DFT results

hexagonal HfCoGe (P-62m) | DFT-r2SCAN | net spin moment: 0.00 μB per atom
hexagonal Cd4In2O7 (P63/mmc) | DFT-r2SCAN | net spin moment: 0.00 μB per atom
monoclinic cesium tetraiodomercurate (P21/m) | r2SCAN+rVV10 | net spin moment: 0.00 μB per atom
triclinic YSbO4 (P-1) | DFT-r2SCAN | net spin moment: 0.00 μB per atom
Ti3WN4 (Pm-3m) | DFT-HSE06 | net spin moment: 0.00 μB per atom
orthorhombic Te2SO7 (Pmn21) | r2SCAN+rVV10 | net spin moment: 0.00 μB per atom
cubic Sr3CaO4 (Pm-3m) | r2SCANh | net spin moment: 0.00 μB per atom
cubic Pd3CdH (Pm-3m) | DFT-r2SCAN | net spin moment: 0.00 μB per atom
MoSi2-type Ti2Zn | DFT-r2SCAN | net spin moment: 0.00 μB per atom
rhombohedral CaMg2(AsO4)2 (R-3) | DFT-r2SCAN | net spin moment: 0.00 μB per atom
La2MgO4 (Cmce) | DFT-HSE06 | net spin moment: 0.00 μB per atom
orthorhombic ThWSi2 (Pnma) | DFT-r2SCAN | net spin moment: 0.00 μB per atom